First-principles data

According to DFT (r2SCAN), Ac1 O2 Rb1 (space group R-3m) (temperature: 300, doping: 20) has a transport effective mass of electrons for n = 10²⁰ cm⁻³ at 300 K of 0.44 m₀, an n-type Fermi surface complexity factor Nv*K* at 10²⁰ cm⁻³ and 300 K of 1.1, a maximum n-type power factor along the best axis at 300 K (τ = 10 fs) of 2.7 μW/(cm K²), a hole m*_cond at p = 10²⁰ cm⁻³ and 300 K of 1.34 m₀, a Fermi surface complexity factor at 300 K for a hole concentration of 10²⁰ cm⁻³ of 3.4 and a peak thermoelectric power factor (PF) for holes along the most favourable axis at 300 K with a constant relaxation time of 10 fs of 21.7 μW/(cm K²).
According to r2SCAN+rVV10, K2O (potassium monoxide) (space group Pnma) has a magnetic moment per atom of 0.00 μB/atom.
At the BEEF-vdW level, Ca3 In1 Sb3 (space group Cm) shows an E_f of -0.78 eV per atom.
At the optB86b-vdW level, Ca1 N1 Sr1 (space group R-3m) shows a mean atomic volume of 25.8 A^3/atom.
According to DFT (r2SCAN), Mg3 N2 Zr1 (space group P-3m1) has a r2SCAN resistivity of a square wire of width 8 nm at 300 K of 19.2 μΩ-cm.
According to r2SCAN, for one domain at 0 K, BaZnO2 (space group P3121) has a magnitude of the longitudinal piezoelectric coefficient d33 along c of 0.0 pC/N.
According to DFT (r2SCAN), K3 O2 Tl1 (space group Imm2) has a volumetric mass density of 3.95 g/cc, a decomposition energy (negative if stable) of -22 meV per atom and a crystal binding energy relative to isolated atoms of 2.88 eV per atom.
According to r2SCAN, of the electrons alone, at long wavelengths, NaTaO3 (sodium tantalum oxide) (space group Fd-3m) has a RI of 1.989 and a birefringence Δn of 0.000.